Computed values

one Nb atom on free-standing monolayer 1H-WSe2 with a vacancy of one W and all its six Se neighbours, where it lands, in a periodic sheet of 74 atoms | HSE06+rVV10 on r2SCAN+rVV10 geometries | highest filled level relative to the vacuum (on the atom's side) -5.43 eV | lowest empty level relative to the vacuum (on the atom's side) -5.14 eV
Cd single atom on defective free-standing 1H-WS₂ monolayer with a four-atom vacancy (1 W + 3 neighbouring S) cut from the upper side, relaxed adsorption geometry, approach from above, periodic sheet of 77 atoms | HSE06+rVV10 on r2SCAN+rVV10 geometries | highest filled level relative to the vacuum (on the atom's side) -5.78 eV | lowest empty level relative to the vacuum (on the atom's side) -4.77 eV
Sc adatom on a free-standing 1T-HfS₂ monolayer with a nearest-neighbour S divacancy across the layer, one vacancy in the top and one in the bottom face, adsorbed state, 46-atom supercell of the sheet | r2SCAN+rVV10 | highest filled level relative to the vacuum (on the atom's side) -4.38 eV | lowest empty level relative to the vacuum (on the atom's side) -4.18 eV